{"formula": "indium tantalum niobium oxide (In2TaNbO8)", "sg": "P2", "xc": "r2SCAN+rVV10", "remark": "doubtful: it includes the strain energy of another functional's geometry", "ΔE_mix vs. P2/c InTaO4 and P2/c InNbO4 [meV per atom]": -0.191}